DFT results

U2Mo3Si4 (#14) was studied in r²SCAN, where its abs(m_spin) on U (SOC) equals 1.77 μ_B and its total m_s (with SOC) equals 3.86 μB per formula unit.
NaMn2Sb3O6 (#12) was studied in r2SCAN+U, where its abs(m_spin) on Mn (SOC) equals 4.19 μ_B.